Task: estimate the r2SCAN result for the (11-20) face of MgAuGa (P-62m, hexagonal) (terminated by 2 Ga, with 3 Au beneath).
Answer: work function 4.26 eV

Q: What does r2SCAN give for the (001) face of SrGaTeO<sub>5</sub> (C2/c, monoclinic) (O-terminated, with SrGaO beneath)?
A: The work function is 4.05 eV.

Q: What does r2SCAN give for the (0001) face of Sc<sub>6</sub>Mg<sub>3</sub>O (R-3m, rhombohedral) (terminated by half a layer of O, with 3 Sc beneath)?
A: The work function is 3.71 eV.

Q: What does r2SCAN give for the (102) face of SrPtIn<sub>6</sub> (P4/mmm, tetragonal) (In-terminated, with In and In beneath)?
A: The work function is 4.03 eV.

Q: What does r2SCAN give for the (131) surface of NiPt5 (Cmmm) (ending in NiPt5 over NiPt5)?
A: The work function is 5.43 eV.

Q: What does r2SCAN give for the (101) face of ZrMnIr (Imma, orthorhombic) (terminated by half a layer of Mn, with Zr beneath)?
A: The work function is 3.52 eV.

Task: estimate the r2SCAN result for the (10-10) face of HfCrC (P-62m, hexagonal) (Hf-terminated, with C beneath).
Answer: work function 3.96 eV

Task: estimate the r2SCAN result for the (100) surface of ZrFe4Si2 (Pnnm) (ending in Fe over Fe and Si).
Answer: work function 4.01 eV

Task: estimate the r2SCAN result for the (001) face of Pd<sub>5</sub>Ge (C2/m, monoclinic) (terminated by half a layer of Pd, with Pd and Pd beneath).
Answer: work function 4.80 eV

Task: estimate the r2SCAN result for the (111) face of B2 RuGa (Pm-3m, cubic) (Ru-terminated, with Ga beneath).
Answer: work function 4.65 eV

Q: What does r2SCAN give for BaYCoMnO5(100) (Pm, no. 6) (terminated by BaYO2 over CoMnO3)?
A: The work function is 1.83 eV.

Q: What does r2SCAN give for the (011) face of La<sub>2</sub>RhN<sub>3</sub> (Immm, orthorhombic) (La-terminated, with N beneath)?
A: The work function is 2.02 eV.

Q: What does r2SCAN give for the (111) face of Heusler Co<sub>2</sub>VSi (Co-terminated, with Si beneath)?
A: The work function is 3.70 eV.

Q: What does r2SCAN give for the (010) face of Ti<sub>3</sub>GeC (Cmcm, orthorhombic) (terminated by half a layer of Ge, with 2 Ti beneath)?
A: The work function is 4.77 eV.

Q: What does r2SCAN give for the (211) surface of Zr2Co (I4/mcm) (ending in Co over Zr)?
A: The work function is 3.86 eV.

Task: estimate the r2SCAN result for the (100) face of La<sub>4</sub>Co<sub>3</sub>MnO<sub>12</sub> (P-1, triclinic) (terminated by half a layer of O, with 2 O beneath).
Answer: work function 5.49 eV

Task: estimate the r2SCAN result for the (101) face of Sr<sub>5</sub>Si<sub>3</sub> (I4/mcm, tetragonal) (Sr-terminated, with Sr and Si beneath).
Answer: work function 2.15 eV

Task: estimate the r2SCAN result for the (10-10) face of Y<sub>10</sub>RhAl<sub>3</sub> (P6<sub>3</sub>/mmc, hexagonal) (Y-terminated, with 2 Al beneath).
Answer: work function 3.38 eV

Q: What does r²SCAN+rVV10 give for the (010) face of Ta<sub>3</sub>SiTe<sub>6</sub> (Pnma, orthorhombic) (terminated by 3 Te, with Ta<sub>3</sub>Si beneath)?
A: The work function is 4.81 eV.

Q: What does r2SCAN give for the (111) surface of NaBa2OsO6 (Fm-3m) (ending in Na over Ba)?
A: The work function is 1.46 eV.

Task: estimate the r2SCAN result for the (110) surface of Heusler Rh2MnGe (Fm-3m) (ending in Rh2MnGe over Rh2MnGe).
Answer: work function 4.68 eV

Q: What does r2SCAN give for the (001) face of TiCuGe (Pnma, orthorhombic) (terminated by half a layer of Cu, with Ge beneath)?
A: The work function is 4.38 eV.

Task: estimate the r2SCAN result for the (510) surface of Cu6Sn5 (C2/c) (ending in CuSn3 over 2 Sn).
Answer: work function 4.53 eV

Q: What does r2SCAN give for the (01-12) surface of Ni2FePdO6 (R3) (ending in 2 O over NiFe)?
A: The work function is 5.74 eV.